crystal	case	functional	remark	result
amorphous SiO2 capacitor with Ru(0001) electrodes and 1.1 excess O atoms per nm²	Si atom (bonded to 4 O at 1.62 to 1.67 Å; 5.0 Å into the amorphous SiO2 from the electrode's outer plane) in a stack	r2SCAN ΔSCF	atoms' shifts narrowly missed their lab check; one small model of the interface; the oxide's binding energies are probably too high	Si 2p CEBE (zero at E_F, scale calibrated to one measured line) 103.46 eV
HfO2/SiO2 on Si0.75Ge0.25(001) strained to Si	mean line of the regular Si atoms inside the amorphous SiO2 on the channel's upper face in a stack	PBEsol ΔSCF on HSE06 geometries	one small model of the interface; the alloy is an ordered stand-in; includes this model's interface dipole	E_B(Si 2p) vs. Si0.75Ge0.25 VBM, calibrated on one measured line 103.27 eV
film of HfO2 on SiO2-covered Si(110)	mean line of the regular Si atoms inside the Si in a stack	HSE06 ΔSCF	one small model of the interface	Si 2p binding energy relative to the Si valence band maximum, calibrated to one measured line 99.12 eV
amorphous SiO2 capacitor with Mo(110) electrodes and 1.8 excess O atoms per nm²	Si atom (bonded to 4 O at 1.60 to 1.62 Å; 5.2 Å into the amorphous SiO2 from the electrode's outer plane) in a stack	LAK ΔSCF on r2SCAN geometries	atoms' shifts narrowly missed their lab check; one small model of the interface; the stack has a lower, rebuilt form; the oxide's binding energies are probably too high	Si 2p CEBE (zero at E_F, scale calibrated to one measured line) 103.86 eV
SiO2/Si0.5Ge0.5(001) system with the in-plane lattice parameter fixed to that of Si	mean line of the regular Si atoms inside the Si0.5Ge0.5 in a stack	PBEsol ΔSCF on HSE06 geometries	one small model of the interface; the alloy is an ordered stand-in	E_B(Si 2p) vs. Si0.5Ge0.5 VBM, calibrated on one measured line 100.07 eV
a-HfO2/a-SiO2 between TiN(001) electrodes with 1.7 extra O atoms per nm²	mean line of the regular Si atoms 3 to 5.5 Å from the metal in the amorphous SiO2 in a stack	LAK ΔSCF on r2SCAN geometries	one small model of the interface; the oxide's binding energies are probably too high	Si 2p CEBE (zero at E_F, scale calibrated to one measured line) 103.65 eV
film of Hf0.5Zr0.5O2 on SiO2-covered Si(001)	mean line of the regular Si atoms inside the Si in a stack	r2SCAN ΔSCF on HSE06 geometries	one small model of the interface	Si 2p binding energy relative to the Si valence band maximum, calibrated to one measured line 99.28 eV
TaN(001)/a-SiO2/TaN(001) (+4.0 O/nm²)	Si atom (bonded to 4 O at 1.60 to 1.63 Å; 5.4 Å into the amorphous SiO2 from the electrode's outer plane) in a stack	PBEsol ΔSCF on r2SCAN geometries	atoms' shifts narrowly missed their lab check; one small model of the interface; the oxide's binding energies are probably too high	Si 2p CEBE (zero at E_F, scale calibrated to one measured line) 103.28 eV
amorphous SiO2 between TiN(001) electrodes with 1.7 more O per nm²	Si atom (bonded to 1 H at 1.58 Å, 4 O at 1.71 to 1.89 Å and 1 N at 1.94 Å; bonded to the added H; 2.1 Å into the amorphous SiO2 from the electrode's outer plane) at interstitial H (2.0 Å into the amorphous SiO2 from the electrode's outer plane) in a stack	LAK ΔSCF on r2SCAN geometries	atoms' shifts narrowly missed their lab check; one small model of the interface; the oxide's binding energies are probably too high	Si 2p CEBE (zero at E_F, scale calibrated to one measured line) 103.15 eV
SiO2/Si(110) structure after nitridation	mean line of the regular Si atoms inside the Si in a stack	PBEsol ΔSCF on HSE06 geometries	one small model of the interface	Si 2p binding energy relative to the Si valence band maximum, calibrated to one measured line 99.58 eV
amorphous SiO2 capacitor with W(110) electrodes and 1.8 excess O atoms per nm²	Si atom (bonded to 3 O at 1.66 to 1.78 Å and 1 W at 2.56 Å; 2.2 Å into the amorphous SiO2 from the electrode's outer plane) in a stack	PBEsol ΔSCF on r2SCAN geometries	atoms' shifts narrowly missed their lab check; one small model of the interface; the stack has a lower, rebuilt form; the oxide's binding energies are probably too high	Si 2p CEBE (zero at E_F, scale calibrated to one measured line) 101.27 eV
nitrided SiO2 on the polar faces of 4H-SiC	mean line of the regular Si atoms inside the amorphous SiO2 in a stack	r2SCAN ΔSCF on HSE06 geometries	one small model of the interface; includes this model's interface dipole	Si 2p core-level binding energy referenced to the VBM of 4H-SiC and calibrated against one experimental peak 102.29 eV